First-principles data

With r2SCAN+rVV10//rev-vdW-DF2, we obtain for CH2CHCH2O on Ru(0001) (remark: the same calculation in rev-vdW-DF2 missed its lab check) a reaction energy to form it from the gases CH4, H2O and H2 of 2.06 eV.
With HISS, we obtain for F_O in amorphous In-Ga-Zn-O (In:Ga:Zn = 2:2:1) (at an O site originally bonded to In at 2.12 Å, Zn at 2.13 Å, In at 2.19 Å, In at 2.25 Å, Fermi level at the conduction band minimum, against ½F2 and ½O2) (remark: a learned potential made the glass; not checked against measurements; one site in one model) a formation energy of the defect in the +1 charge state of -1.19 eV.
With rev-vdW-DF2, we obtain for the CHCC adsorbate on the Si/Ti-terminated Ti5Si3(0001) facet (remark: this method missed its lab check; the program warned about an electronic state) an energy of formation from CH4(g) and H2(g) of 2.66 eV.
Calculations on MoO(C2H4)Cl2 on Mo(110) with rev-vdW-DF2 (remark: this method missed its lab check) yield a formation energy relative to Mo(s), CH4(g), HCl(g), H2O(g) and H2(g) of -3.33 eV.
Calculations on amorphous indium zinc oxide (2:1 In:Zn) with one O replaced by F (O site originally coordinated by three In at 2.04, 2.05 and 2.11 Å, Fermi level at the CBM, relative to ½F2 and ½O2) with HISS (remark: a learned potential made the glass; not checked against measurements; one site in one model) yield a formation energy of the defect in the +1 charge state of -1.13 eV.
With optB88-vdW//rev-vdW-DF2, we obtain for Me-amd adsorbed on Al-terminated θ-CuAl2(001) precovered with 10.9 Al per nm² (1.46 nm² cell, Me-amd: N,N'-dimethylacetamidinate) (remark: the same calculation in rev-vdW-DF2 missed its lab check on clean surfaces) a reaction energy to form it from the gases CH4, NH3 and H2 of 2.22 eV and a shift in adsorption energy vs. the clean surface (positive if weaker) of 0.04 eV.
Calculations on Al(CH3)F on Rh(111) with RPBE//rev-vdW-DF2 (remark: the same calculation in rev-vdW-DF2 missed its lab check; some starts fell apart, so it may be short-lived) yield a formation energy relative to Al(s), CH4(g), HF(g) and H2(g) of -1.73 eV.
Calculations on an O vacancy holding one H in amorphous In-Ga oxide (In:Ga = 1:2) (mean over 4 sites with 1 In + 3 Ga around the site, Fermi level at the conduction band minimum, against ½O2 and ½H2) with HSE (remark: a learned potential made the glass; not checked against measurements) yield a formation energy of the defect in the +1 charge state of 3.76 eV.
Calculations on TaI adsorbed on the Si-terminated TaSi2(10-12) surface with rev-vdW-DF2 (remark: this method missed its lab check) yield a formation energy, ΔE_form, using solid Ta, HI gas and H2 gas as references of -1.71 eV.
With DD-PBE0, we obtain for an interstitial O2 molecule in amorphous Ga2O3 (at a site beside a void where it rests at charge 0 as a triplet O2 molecule, with O bonded to no metal, and O bonded to no metal, Fermi level at the conduction band minimum, against O2 gas) (remark: a learned potential made the glass; not checked against measurements, and a related check on crystals missed; without dispersion; one site in one model) a formation energy of the defect in the 0 charge state of 0.57 eV, a formation energy of the defect in the -1 charge state of -1.04 eV and a formation energy of the defect in the -2 charge state of -2.33 eV.
Calculations on interstitial molecular O2 in amorphous InGaZnO4 quenched at 270 K/ps (at a site beside a void where it rests at charge 0 as a triplet O2 molecule, with O bonded to In at 2.60 Å, and O bonded to Zn at 2.37 Å, Fermi level at the conduction band minimum, against O2 gas) with r²SCAN (remark: a learned potential made the glass; not checked against measurements, and a related check on crystals missed; without dispersion; one site in one model) yield a formation energy of the defect in the 0 charge state of 0.88 eV, a formation energy of the defect in the -1 charge state of 0.17 eV and a formation energy of the defect in the -2 charge state of -0.19 eV.
Calculations on V_O containing one H in amorphous In_1Ga_3Zn_2O_x (mean over 3 sites with 2 In + 1 Ga + 1 Zn around the site, Fermi level at the conduction band minimum, against ½O2 and ½H2) with HSE (remark: a learned potential made the glass; not checked against measurements) yield a formation energy of the defect in the +1 charge state of 3.54 eV.
With DD-PBE0, we obtain for F on O's site in amorphous In-Ga-Zn oxide (In:Ga:Zn = 2:1:1) (at an O site originally bonded to Ga at 1.86 Å, Ga at 1.88 Å, Zn at 2.10 Å, In at 2.14 Å, Fermi level at the conduction band minimum, against ½F2 and ½O2) (remark: a learned potential made the glass; not checked against measurements; one site in one model; includes a lasting rearrangement of the glass) a formation energy of the defect in the -1 charge state of 2.61 eV.
With optB88-vdW//rev-vdW-DF2, we obtain for cyclo-[C(CH2CH3)CH2CH2CH2CH2] on Al-terminated RuAl(100) (remark: the same calculation in rev-vdW-DF2 missed its lab check) an energy of formation from CH4(g) and H2(g) of 4.41 eV.
With RPBE//rev-vdW-DF2, we obtain for SiH2Cl adsorbed on Si-terminated CoSi2(111) precovered with 4.0 (Cp) per nm² (cell cross-section 1.49 nm^2) (remark: the same calculation in rev-vdW-DF2 missed its lab check on clean surfaces; the surface itself rearranges) a reaction energy to form it from the gases SiH4, HCl and H2 of 0.36 eV.
Calculations on Ir(CH2CHCCH2)Cp adsorbed on Ir(211) with optB88-vdW//rev-vdW-DF2 (remark: the same calculation in rev-vdW-DF2 missed its lab check) yield a formation energy, ΔE_form, using solid Ir, CH4 gas and H2 gas as references of 6.59 eV.
With r2SCAN+rVV10//rev-vdW-DF2, we obtain for Ti(N(CH3)2)3Cp(NH) adsorbed on N/Ti-terminated TiN(100) (remark: the same calculation in rev-vdW-DF2 missed its lab check) a formation energy relative to Ti(s), CH4(g), NH3(g) and H2(g) of 8.71 eV.
Calculations on C2 adsorbed on Mo/N-terminated β-Mo2N(001) with r2SCAN+rVV10//rev-vdW-DF2 (remark: the same calculation in rev-vdW-DF2 missed its lab check) yield an energy of formation from CH4(g) and H2(g) of 2.90 eV.
With r2SCAN+rVV10//rev-vdW-DF2, we obtain for Ni(iPr-amd) adsorbed on Al/Ni-terminated NiAl(110) (iPr-amd: N,N'-diisopropylacetamidinate) (remark: the same calculation in rev-vdW-DF2 missed its lab check) a formation energy relative to Ni(s), CH4(g), NH3(g) and H2(g) of 7.07 eV.
With HSE06 (relaxed in HSE06), we obtain for interstitial chlorine in amorphous indium zinc oxide (In:Zn = 5:1) (site-averaged, EF at the CBM, relative to ½Cl2) (remark: a learned potential made the glass; not checked against measurements) a formation energy of the defect in the -1 charge state of -0.45 eV.
Calculations on CH3NC(CH3)(O)NCH3 on Ni(111) with RPBE//rev-vdW-DF2 (remark: the same calculation in rev-vdW-DF2 missed its lab check) yield a reaction energy of formation from gaseous CH4, NH3, H2O and H2 of 7.22 eV.
Calculations on oxygen interstitial defect in amorphous In-Ga-Zn oxide of metal composition In:Ga:Zn = 5:1:3 (at a site where it rests at charge 0 as a peroxide ion, with O bonded to In at 2.15 Å, In at 2.15 Å, Ga at 2.33 Å, and O bonded to Ga at 1.91 Å, In at 2.51 Å, Fermi level at the conduction band minimum, against ½O2) with r²SCAN (remark: a learned potential made the glass; not checked against measurements, and a related check on crystals missed; a single hole may be bound too weakly; one site in one model) yield a formation energy of the defect in the -1 charge state of 0.24 eV.
Calculations on SiHBr adsorbed on Si-terminated tetragonal MoSi2(112) with optB88-vdW//rev-vdW-DF2 (remark: the same calculation in rev-vdW-DF2 missed its lab check) yield a reaction energy to form it from the gases SiH4, HBr and H2 of -1.51 eV.
Calculations on N_O in amorphous In-Ga-Zn-O (In:Ga:Zn = 2:1:3) (O site whose first shell was In at 2.19, 2.22, 2.23 and 2.25 Å, electron chemical potential at the CBM, atomic chemical potentials set by ½N2 and ½O2) with r²SCAN (remark: a learned potential made the glass; not checked against measurements, and a related check on crystals missed; one site in one model) yield a formation energy of the defect in the +1 charge state of 5.44 eV and a formation energy of the defect in the -1 charge state of 4.32 eV.